Relaxed structures from a DFT study of gaseous Cr(C2H4)(CO)4; name: tetracarbonyl(ethylene)chromium

They can include metastable forms and fragments. An ion may have rearranged or come apart. Learned potentials proposed many of the starting structures.

The neutral form of Cr(C2H4)(CO)4 (6 C, 1 Cr, 4 H and 4 O atoms, singlet), relaxed in ωB97X-D3(BJ):
15
pbc="F F F"
Cr 0.023 -0.283 -0.381
C -0.492 -0.081 1.742
C -1.253 0.828 1.016
H 0.388 0.243 2.304
H -0.941 -1.023 2.077
H -2.298 0.6 0.781
H -0.988 1.889 0.99
C 0.299 -1.294 -1.936
O 0.463 -1.914 -2.885
C 1.51 0.773 -0.604
O 2.429 1.456 -0.702
C 1.172 -1.54 0.445
O 1.922 -2.268 0.91
C -0.878 0.93 -1.522
O -1.357 1.686 -2.235

The cation of Cr(C2H4)(CO)4 (6 C, 1 Cr, 4 H and 4 O atoms, charge +1, quartet), relaxed in ωB97X-D3(BJ):
15
pbc="F F F"
Cr 0.457 -0.124 -0.634
C -1.405 0.59 0.943
C -0.514 -0.068 1.716
H -2.264 0.075 0.498
H -1.367 1.68 0.829
H 0.277 0.466 2.254
H -0.621 -1.138 1.924
C -0.395 -1.892 -1.158
O -0.875 -2.872 -1.439
C 1.555 1.576 -0.45
O 2.156 2.523 -0.341
C 1.998 -1.157 0.191
O 2.846 -1.731 0.663
C -0.62 0.782 -2.097
O -1.227 1.29 -2.899

The anion of Cr(C2H4)(CO)4 (6 C, 1 Cr, 4 H and 4 O atoms, charge -1, doublet), relaxed in ωB97X-D3(BJ):
15
pbc="F F F"
Cr 0.461 -0.282 -0.19
C -1.303 0.778 0.591
C -0.762 -0.079 1.583
H -2.221 0.497 0.066
H -1.138 1.859 0.651
H -0.203 0.355 2.421
H -1.284 -1.011 1.83
C -0.616 -1.737 -0.681
O -1.282 -2.63 -1.007
C 1.586 1.045 0.513
O 2.285 1.873 0.927
C 1.926 -1.108 -0.973
O 2.834 -1.605 -1.506
C 0.008 0.703 -1.648
O -0.293 1.341 -2.577

The neutral form of Cr(C2H4)(CO)3 (5 C, 1 Cr, 4 H and 3 O atoms, singlet), relaxed in ωB97X-D3(BJ):
13
pbc="F F F"
Cr 0.107 -0.583 0.169
C -1.03 1.066 0.958
C 0.314 1.351 1.091
H -1.674 1.611 0.265
H -1.554 0.479 1.73
H 0.803 2.136 0.509
H 0.876 0.994 1.97
C -1.075 -0.636 -1.236
O -1.805 -0.657 -2.126
C 0.524 -2.396 -0.169
O 0.779 -3.476 -0.454
C 1.452 -0.1 -0.985
O 2.282 0.211 -1.72

The cation of Cr(C2H4)(CO)3 (5 C, 1 Cr, 4 H and 3 O atoms, charge +1, sextet), relaxed in ωB97X-D3(BJ):
13
pbc="F F F"
Cr -0.467 0.457 -0.285
C 0.602 -1.559 0.683
C 1.609 -0.692 0.428
H 0.32 -2.331 -0.042
H 0.117 -1.6 1.665
H 2.172 -0.735 -0.512
H 1.976 0.001 1.194
C 0.444 1.817 -1.699
O 0.91 2.527 -2.434
C -2.152 -0.544 -1.206
O -3.023 -1.061 -1.69
C -1.095 1.572 1.494
O -1.411 2.15 2.404

The anion of Cr(C2H4)(CO)3 (5 C, 1 Cr, 4 H and 3 O atoms, charge -1, doublet), relaxed in ωB97X-D3(BJ):
13
pbc="F F F"
Cr 0.096 -0.459 -0.024
C -1.045 0.98 1.013
C 0.341 1.285 1.137
H -1.717 1.602 0.413
H -1.544 0.421 1.819
H 0.785 2.152 0.638
H 0.884 0.954 2.036
C -1.076 -0.625 -1.392
O -1.801 -0.708 -2.307
C 0.479 -2.261 -0.147
O 0.724 -3.401 -0.235
C 1.498 -0.092 -1.106
O 2.374 0.154 -1.843
